Simulation summary

r2SCAN+rVV10 predicts that wurtzite GaN with 12.5% Mg and 12.5% Zr on the cation sublattice (σ = 0, Ga36Mg6Zr6N48 SQS (one configuration), homogeneous P reversal, wurtzite → h-BN-like → inverted wurtzite) has a volume per cation at the transition state of 23.14 Å3, a c/a ratio at the transition state of 1.365 and a computed energy band gap (at the transition state) of 1.75 eV.
r2SCAN + T-matrix and Boltzmann transport gives Ge_As in zinc-blende boron arsenide (q = -1, without phonon-carrier scattering) (remark: this method missed its lab check on dopants that give free carriers; the change in the bonds probably reaches beyond the atoms calculated) a lattice thermal conductivity κL (300 K, 1e17 defects/cm³) of 1450 W/mK, a lattice thermal conductivity (LTC) with 1 × 10^18 defects/cm^3 at T = 300 K of 1440 W/mK, a lattice thermal conductivity κl (300 K, 1e19 defects/cm³) of 1350 W/mK, a phononic thermal conductivity at 300 K with 1 × 10²⁰ defects per cubic centimeter of 896 W/mK and a kL (300 K, defect conc. 1e21 cm⁻³) of 328 W/mK.
transition-state theory on optB88-vdW//r2SCAN+rVV10 predicts that dichlorobis(cyclopentadienyl)hafnium adsorbed on a full inhibitor layer of bis(dimethylamino)dimethylsilane (bound by SiMe2(NMe2)2 + H* → SiC4H12N* + C2H7N; 1.7 per nm²) on amorphous HfO2 surface with an OH density of 6.7 nm⁻² (lateral cell area: 1.19 nm²) (remark: not checked against measurements; one patch of a glass that a learned potential made; with estimated vibrations) has an Arrhenius Ea for molecular desorption at 250 °C of 0.78 eV, a log10 of the rate constant for non-dissociative desorption in s⁻¹ at 150 °C of 8.4, a log10 of the rate constant for non-dissociative desorption in s⁻¹ at 250 °C of 10.2 and a log10 of the rate constant for non-dissociative desorption in s⁻¹ at 350 °C of 11.4.
scalar-relativistic LDA gives an isolated pair of neutral Li and Cr atoms (lowest electronic state found, relative to the separate atoms) (remark: not checked against measurements) an interaction potential at an internuclear distance of 0.3 Å of 698.0 eV, an interaction potential at an internuclear distance of 0.35 Å of 475.4 eV, an interaction potential at an internuclear distance of 0.4 Å of 334.7 eV, an interaction potential at an internuclear distance of 0.45 Å of 243.3 eV, an interaction potential at an internuclear distance of 0.5 Å of 181.9 eV and an interaction potential at an internuclear distance of 0.6 Å of 107.9 eV.
r2SCAN+rVV10 predicts that the etch step Cl2(g) → Cl (on 1 O and 2 Sr) + Cl (on 2 Sr) (Cl2 breaking its Cl-Cl bond) on pristine tetragonal SrTiO3(001) with SrO termination (lateral cell area of 1.21 nm²) (remark: not checked against measurements; no saddle was found) has an energy barrier from the start of the reaction path of 0.00 eV.
HSE06-D3//r2SCAN+rVV10 gives Ga(NMe2)3 adsorbed on bare β-Ga2O3(010) (molecular adsorbate, areal density 0.73 nm⁻²) (remark: not checked against measurements; counts from the monomer, though the vapour can be largely dimers; the surface is metastable, as it has a lower form; at best metastable, as a reacted form is lower in r2SCAN+rVV10) a binding energy to the surface (negative if bound) of -5.04 eV.
r2SCAN gives oxygen vacancy near the a-Al2O3/a-InGaZnO4 interface (2.4 Å from interface 1 on the amorphous InGaZnO4 side) (remark: one site in one model; shallow levels aren't counted; a nearby site is lower; a lower state of another sort isn't counted; a lower structure may be missing) a stable charge state q for any EF in the a-InGaZnO4 gap of 2 e.
HSE06 + a hydrogenic model with r2SCAN's band mass gives B on Si's site in zinc-blende GeSi [F-43m] (remark: not checked against measurements) a trap level Et − Ev (−1/0) of 0.03 eV and a trap depth Ec − Et (−1/0) of 1.06 eV.
transition-state theory on rev-vdW-DF2//r2SCAN+rVV10 predicts that the reaction O-H* + WF6 → O-WF5* + HF at a full inhibitor layer of bis(dimethylamino)dimethylsilane (bound by SiMe2(NMe2)2 + H* → SiC4H12N* + C2H7N; 1.8 per nm²) on amorphous Al2O3 surface with an OH density of 7.2 nm⁻² (supercell area 1.11 nm², p_gas = 10 Pa) (remark: not checked against measurements; from a constrained structure, not a true saddle; one patch of a glass that a learned potential made; the slab has a lower form; the top may be a constrained point on the way into the layer; with estimated vibrations) has a common logarithm of the forward reaction rate coefficient (per second, from the adsorbed state) at 400 °C of 7.4.
scalar-relativistic r2SCAN gives an isolated pair of neutral Ni and Zn atoms (lowest electronic state found, positive if the Zn end is positive) a dipole moment μ at an interatomic distance of 2 Å of 0.21 D and a dipole moment μ at an interatomic distance of 2.2 Å of 0.35 D.
PBE0-D3(BJ)//ωB97X-D3(BJ) gives the bimolecular gas-phase exchange MoCl4 + Al(CH3)3 → Mo(CH3)Cl3 + Al(CH3)2Cl (remark: not checked against measurements) a molar reaction enthalpy ΔrH at T = 298 K of -61.5 kJ/mol.
rev-vdW-DF2 gives H2 adsorbed on Ru(0001) precovered with 2.9 tmm per nm² (1.02 nm² cell, tmm: trimethylenemethane) (remark: this method missed its lab check on clean surfaces; an adsorbed state may be short-lived) a ΔE_ads (negative for stable adsorption) of -0.28 eV.